Simulation summary

crystal & symmetry & system & theory & remark & result \\
\hline
scandium telluride (Sc₂Te₃) & R3̄, #148 & (112̄0) surface plane, 14.1 Å film & HSE06 & - & calculated electronic band gap 1.23 eV \\
ordered CdS₀.₅Te₀.₅ & R3m, #160 & - & HSE06 & - & calculated electronic band gap 0.89 eV \\
Ba₂InO₃Cl & P4/nmm, #129 & (1 0 0) surface plane, 8.4 Å film & HISS & - & valence band maximum below the vacuum level 5.83 eV \\
manganese silicide (MnSi₂) & I4/mmm, #139 & (0 0 1) surface plane, 3.7 Å film & PBEsol & - & avg. NN distance rNN 2.473 Å; extent of the slab's atomic coordinates along the surface normal 2.461 Å; minimum nearest-neighbour distance 2.460 Å \\
CsRbHg₃Sn₂S₈ & P1, #1 & - & r²SCAN & - & cell volume per atom 30.0 Å3/atom \\
La₃Zn₂ intermetallic & I4/mmm, #139 & (1 0 1) surface plane, 11.0 Å film & PBEsol & - & DOS near EF (about ±0.2 eV) 1.200 states/eV per atom \\
scandium titanium indium carbide (ScTi₂InC) & P4/mmm, #123 & neutral point defect V(In), 30-atom cell & LDA & - & DOS near EF (about ±0.4 eV) 0.872 states/eV per atom \\
Ba3FeNb2O9 & P-3m1 & - & PBEsol & - & cell volume per atom 13.4 Å3/atom \\
CoSb2-type IrN₂ & - & - & MACE-MPA-0+D3(BJ) (machine-learned potential) & doubtful & cell volume per atom 9.1 Å3/atom \\
strontium tin fluoride (SrSnF₆) & R3̄, #148 & point defect Ga(Sn), 1 in 4 & MACE-MPA-0 (machine-learned potential) & doubtful: it relaxed to a cell whose proportions differ from the given one's by over 8% & substitution energy 1.81 eV \\
NbOCl₂Br & C2, #5 & - & HSE06+D3(BJ) & - & calculated largest gap near EF 3.248 eV; calculated HOMO-LUMO gap 3.248 eV \\
PtNi₈ intermetallic & I4/mmm, #139 & (1 0 0) surface plane, 7.5 Å film & HSEsol & doubtful: it includes the strain energy of another functional's geometry & E_surf 1.84 J m-2 \\
CaPt₃Al₂ intermetallic & P6/mmm, #191 & - & PET-OMat-S (machine-learned potential) & - & bulk modulus K 129 GPa \\
Mn2Rh3Sb & P-3m1 & - & PBEsol & - & bulk modulus K 196 GPa \\
yttrium copper phosphide (YCu₃P₂) & P3̄m1, #164 & (112̄0) surface plane, 7.9 Å film & r²SCAN & - & work function Φ 3.71 eV \\
AsOF & Cc & - & HSE06 & - & calculated largest gap near EF 5.523 eV; calculated HOMO-LUMO gap 5.523 eV \\
Zr₂VCo₃ intermetallic & P6₃/mmc, #194 & - & SevenNet-l3i5 (machine-learned potential) & - & VRH shear modulus G 42.37 GPa; VRH-averaged elastic modulus E 117.0 GPa; elastic stiffness c11 234.5 GPa; elastic stiffness c12 130.9 GPa; elastic stiffness c13 115.0 GPa; elastic stiffness c33 290.4 GPa \\
TiCuGeSi & P4/nmm, #129 & (1 0 1) surface plane, 10.0 Å film & BEEF-vdW & - & DOS near EF (about ±0.2 eV) 0.640 states/eV per atom \\
TlAt & Fm-3m & (001) surface, 7.0 Å film & r²SCAN & doubtful: the k-points may have missed a band edge, or a crossing of bands & valence band maximum below the vacuum level 5.35 eV \\
rubidium indium sulfide (Rb₄In₂S₅) & P1̄, #2 & point defect Zn(In) (site 2 of 2), 1 in 8 & HSE06 & doubtful: it includes the strain energy of another functional's geometry & substitution energy 1.46 eV \\
barium scandium hafnium oxide (Ba₂ScHfO₆) & Fm3̄m, #225 & neutral point defect V(Ba), 30-atom cell, from the pure elements & SevenNet-0 (machine-learned potential) & - & defect formation energy 8.56 eV \\
MnIr₄ intermetallic & I4/m, #87 & (0 0 1) surface plane, 3.8 Å film & r2SCAN+SOC & not the ground state & maximum site-projected spin moment 4.234 μ_B; largest single-atom μ_orb (magnitude) 0.043 μ_B \\
MoPtNi₂ intermetallic & I4/mmm, #139 & - & PET-OMat-S (machine-learned potential) & - & ΔHf -0.14 eV/atom \\
Cs2RbGaF6 & Fm-3m & Se substituting for F, 1 in 18 & vdW-DF2 & doubtful: it includes the strain energy of another functional's geometry & substitution energy 5.77 eV \\